Simulation summary

Calculations on Pb$_\text{In}$ in UNi$_4$In [#216] (substitution level 1/4) with DFT (PBEsol) yield a substitution energy of 0.90 eV.
Calculations on Zr$_2$VC [#194] with HSE06 hybrid DFT (remark: doubtful: it includes the strain energy of another functional's geometry) yield a formation energy of -0.38 eV/atom.
With MACE-MPA-0 (machine-learned potential), we obtain for Hf substituting for Ti in Ti2Si3C5 [I-4m2] (1 in 10) a substitution energy of -0.01 eV.
With HSE06+D3, we obtain for MgSn$_4$ZnO$_6$ [#8] a mean spacing of the layers of 4.805 Å.
With AM05, we obtain for Cd$_\text{Mg}$ (10-fold site) in Mg$_5$YPt [#63] (substitution level 1/30) (remark: doubtful: it includes the strain energy of another functional's geometry) a substitution energy of -0.27 eV.
With HSE06 hybrid DFT, we obtain for Fe$_\text{Ag}$ in PtAg$_3$ [#221] (8.33% Fe doping) a density of states within about 0.4 eV of the Fermi level of 0.218 states/eV per atom, a spin polarisation near the Fermi level of -5.17 %, a net spin moment of the cell of 3.805 μB and a largest spin moment on one atom of 3.610 μB.
Calculations on the (010) facet of Pd$_2$NiTe$_2$ [#72] (11.3-Å-thick slab) with HISS (remark: doubtful: it includes the strain energy of another functional's geometry) yield a surface energy of 0.18 J/m2.
Calculations on a slab cut parallel to the (001) plane of HfIn$_2$ (~13 Å thick, outermost In replaced by Ga) with r2SCAN meta-GGA yield a density of states within about 0.2 eV of the Fermi level of 0.382 states/eV per atom.
With DFT (PBEsol), we obtain for Lu$_\text{Mg}$ in magnesium aluminum oxide spinel [#227] (substitution level 1/8) a substitution energy of 2.20 eV.
With r2SCAN meta-GGA, we obtain for HfTiPd$_4$Al$_2$ [#187] a volume of 16.3 Å³/atom.
With rev-vdW-DF2, we obtain for a two-dimensional crystal of HfSHBr [#160] (1L nanosheet) a hole mass (harmonic mean over directions) of 0.583 m_e.
Calculations on FeCo$_{14}$Ge [#123] with OFR2 yield a density of states within about 0.4 eV of the Fermi level of 1.053 states/eV per atom, a spin polarisation near the Fermi level of -62.79 % and a largest spin moment on one atom of 2.562 μB.
With HSE06 hybrid DFT, we obtain for vanadium replacing molybdenum in MoNi$_5$ [#189] (substitution level 1/6) a density of states within about 0.4 eV of the Fermi level of 0.643 states/eV per atom.
Calculations on Ag$_2$SnTe$_3$ [#43] with DFT (PBEsol) yield a formation energy of -0.07 eV/atom.
Calculations on Ta substituting for Sc in ScRhPt2 [P4/mmm] (1 in 8) with DFT (PBEsol) yield a substitution energy of 0.27 eV.
Calculations on In$_\text{Si}$ (next to 1 Ge and 3 Si) in Si$_2$GeSn [#10] (substitution level 1/16) with HSE06 hybrid DFT (remark: doubtful: the cell isn't fully relaxed) yield a substitution energy of 0.03 eV.
With DFT (PBEsol), we obtain for PtSSe [#6] (remark: doubtful: it includes the strain energy of another functional's geometry) a formation energy of -0.41 eV/atom.
Calculations on Mn$_\text{Ti}$ in B2 TiRu [#221] (12.5% Mn doping) with r2SCAN meta-GGA yield a lattice constant a of 3.061 Å, a mean distance from the doped site to its 8 nearest neighbours of 2.668 Å and a change in volume per atom of -0.514 %.
Calculations on V$_\text{Cd}^{0}$ (site 5 of 6) in Cd$_3$STe$_2$ [#156] (48-atom simulation cell, with respect to the elemental phases) with r2SCAN meta-GGA (remark: doubtful) yield a formation energy of 2.76 eV.
Calculations on v$_\text{C}^{0}$ (next to 6 V) in TiVInC [#164] (32-atom simulation cell, with respect to the elemental phases) with r2SCAN+D3(BJ) yield a formation energy of 2.87 eV.
With DFT (PBEsol), we obtain for the (110) surface of Hf5Ru4Co [P4/mmm] (9.1 Å film) a density of states within about 0.2 eV of the Fermi level of 0.542 states/eV per atom.
Calculations on Ti$_2$RhC [#166] with DFT (PBEsol) yield a density of states within about 0.2 eV of the Fermi level of 0.640 states/eV per atom, a mean Fermi velocity of 3.257 10⁵ m/s, a shear modulus (Hill average) of 96.63 GPa, a Young's modulus (Hill average) of 251.5 GPa, an elastic constant C11 of 381.2 GPa and an elastic constant C12 of 97.66 GPa.
With DFT-LDA, we obtain for V$_\text{W}^{0}$ (site 3 of 3) in NbW$_3$S$_6$Se$_2$ [#156] (48-atom simulation cell, with respect to the elemental phases) (remark: doubtful: it includes the strain energy of another functional's geometry) a formation energy of 5.55 eV.
Calculations on a slab cut parallel to the (001) plane of MgTaGe (film thickness ~14 Å, plane indexed on the ordered lattice) with HISS yield a calculated band gap of 0.00 eV.